DFT results

With HSE06, we obtain for a Se substitutional on Te (next to 3 Cd and 1 Hg) in magnesium cadmium mercury telluride (MgCd₂Hg₄Te₇) (Cm) (1 out of 21) (remark: doubtful: it includes the strain energy of another functional's geometry) an energy of substitution of -0.20 eV.